Calculated properties

Q: What does DD-PBE0 give for diffusion of the B interstitial or interstitialcy along the Σ5 (310)[001] symmetric tilt grain boundary in diamond-cubic Si (charge +1) (remark: not checked against measurements; no finite-size charge correction)?
A: The migration barrier (along [001]) is 0.81 eV, the migration barrier (along [1-30]) is 0.75 eV and the migration barrier in the easiest direction minus the bulk's is -0.07 eV.

Q: What does rev-vdW-DF2 give for SiH2N(CH3)2/NiSi2(111) (Si-terminated, Si precoverage 15.6 nm⁻²) (1.15 nm² cell) (remark: the surface itself rearranges; the layer rearranges into a lower form than its reference)?
A: The shortest bond from adsorbate N to surface Si is 1.97 Å, the shortest bond from adsorbate Si to surface Si is 2.40 Å, the C-N bond length within the adsorbate is 1.49 Å, the N-Si bond length within the adsorbate is 1.92 Å and the Si-H bond length within the adsorbate is 1.50 Å.

Task: estimate the r²SCAN+rVV10 result for initially bare hexagonal La2O3(0001), after adsorbing 0.8 HCl per nm² (1.20 nm² cell).
Answer: mean Bader charge (added H bonded to 1 O) 0.58 e and mean H-O bond length (added H bonded to 1 O) 0.967 Å

Q: What does rev-vdW-DF2 give for the reaction Co(tmeda)(CH3)Cl* + H* → Co(tmeda)Cl* + CH4* on Al/Co-terminated CoAl(110) (tmeda: tetramethylethylenediamine) (remark: this method puts whole depositions too far uphill)?
A: The reaction energy (each species adsorbed separately) is -0.31 eV.

Task: estimate the HSE06 result for the (S_Ge–Bi_Ge) defect complex in Ge-I (at the measured lattice, charge 0, spin 1/2, about Cs symmetry, nucleus: Ge with 3 Ge at 2.43 to 2.45 Å and 1 Bi at 2.72 Å, 6.18 Å from the atom with the most spin) (remark: this charge is never the stable one; sensitive to the k-mesh; rough, as it's sensitive to the k-mesh; the isotropic part lacks core polarization).
Answer: isotropic ⁷³Ge hyperfine coupling a -26.5 MHz and axial ⁷³Ge hyperfine coupling b (A∥ = a + 2b) -0.90 MHz

Q: What does HSE06 ΔSCF on r²SCAN geometries give for the (Zr_Sc–F_O) defect complex in C-type Sc2O3 (charge -2, on the Sc site with 6 O at 2.08 to 2.16 Å, atom: F with 3 Sc at 2.15 to 2.28 Å, 1 Zr at 2.62 Å and 4 O at 2.68 to 2.77 Å, part of the defect) (remark: such values missed their lab check, which had only other elements)?
A: The core-level F 1s binding-energy shift (relative to F on O's site at charge +1) is -1.41 eV.

Task: estimate the harmonic transition-state theory on rev-vdW-DF2 result for the reaction SiCl4* → SiCl3* + Cl* on Si-terminated tetragonal MoSi2(112) precovered with 8.1 CO per nm² (1.24 nm² cell) (remark: this method missed its lab check on clean surfaces' barriers; the layer has a lower arrangement that the search missed; the surface itself rearranges; counts from the reactant's rearranged layer; the top may be too high, as its layer is in a higher form than the reactant's; may include a further rebuilding of the surface; may be too fast, as any rise to the separated fragments isn't counted).
Answer: log10 of the reaction probability per collision from the gas (300 °C, if the layer doesn't block it) -9.2

Q: What does r²SCAN give for the (v_Ga–N_O) defect complex in monoclinic Ga2O3 (on the Ga site with 4 O neighbours at a mean 1.84 Å and the O site with 3 Ga neighbours at a mean 1.87 Å, net spin 0 μB at charge -2 and 1 μB at charge -3) (remark: one charge is never the lowest (negative U); a lower electronic state was found; the pair isn't bound at some charges; such energies were too low in their lab check)?
A: The vertical photoionization energy (electron release from charge -3) is 2.62 eV.